{"compound": "a-Si₃N₄ with 4.3 NH₂/nm² and 4.3 NH/nm²", "system": "reaction N-H* + HfCl4 → N-HfCl3* + HCl at a full inhibitor layer of benzoic acid (bound by PhCOOH + NH2* → C7H5O2* + NH3; 4.3 per nm²), surface cell area 1.16 nm², p = 10 Pa", "method": "transition-state theory on HSE06-D3(BJ)//r2SCAN+rVV10", "remark": "not checked against measurements; from a constrained structure, not a true saddle; its edge-sharing tetrahedra may be unusually reactive; one patch of a glass that a learned potential made; the slab has a lower form; with estimated vibrations", "decadic logarithm of the rate coefficient in s⁻¹ for reaction out of the adsorbed state at 250 °C": -19.8}
{"compound": "amorphous SiO₂ with 4.1×10¹⁴ OH/cm²", "system": "reaction [CH3O3S]* + Ru(EtCp)2 → EtCp* + [CH3O3S]Ru(EtCp) (Ru(EtCp)2 = bis(ethylcyclopentadienyl)ruthenium) at a full inhibitor layer of methanesulfonic acid (bound by MeSO3H + OH* → CH3SO3* + H2O; 3.4 per nm²), surface cell area 1.45 nm², p = 10 Pa", "method": "transition-state theory on ωB97M-V//r2SCAN+rVV10", "remark": "not checked against measurements; from a constrained structure, not a true saddle; one patch of a glass that a learned potential made; the constraint may raise the top; the slab has a lower form; with estimated vibrations", "decadic logarithm of the rate coefficient in s⁻¹ for reaction out of the adsorbed state at 250 °C": -25.4}
{"compound": "amorphous Al2O3 with 7.2 OH per nm²", "system": "reaction O-H* + Hf(NMe2)4 → O-Hf(NMe2)3* + HNMe2 (Hf(NMe2)4 = tetrakis(dimethylamido)hafnium) at a full inhibitor layer of acetic acid (bound by AcOH + OH* → C2H3O2* + H2O; 5.4 per nm²), less one molecule per cell,, 1.11 nm² cell, gas at 10 Pa", "method": "transition-state theory on rev-vdW-DF2//r2SCAN+rVV10", "remark": "not checked against measurements; from a constrained structure, not a true saddle; one patch of a glass that a learned potential made; the reference layer relaxed to a lower form; the slab has a lower form; with estimated vibrations", "decadic logarithm of the rate coefficient in s⁻¹ for reaction out of the adsorbed state at 250 °C": -10.8}
{"compound": "bare Ru(0001) slab", "system": "reaction [C5H14NSi]* + HfCl4 → Cl* + [C5H14NSi]HfCl3* at a full inhibitor layer of (dimethylamino)trimethylsilane (bound by SiMe3(NMe2) → SiC5H14N* + ½ H2; 1.9 per nm²), surface cell area 1.57 nm², p = 10 Pa", "method": "transition-state theory on optB88-vdW//r2SCAN+rVV10", "remark": "not checked against measurements; with estimated vibrations", "decadic logarithm of the rate coefficient in s⁻¹ for reaction out of the adsorbed state at 250 °C": 1.4}